Simulation summary

Compound & Space group & Theory & Remark & Heat of formation [eV atom⁻¹] \\
\hline
InCuSn & F$\bar{4}$3m & GGA-PBEsol & - & 0.0 \\
LaYSc2Ge2O10 & C2 & r²SCAN & - & -3.1 \\
lithium hexafluorotitanate (Li$_2$TiF$_6$) & P$\bar{3}$1m & TM & - & -3.3 \\
La3Y2LuSb3Bi3 & Cm & mBEEF & doubtful: it includes the strain energy of another functional's geometry & -1.2 \\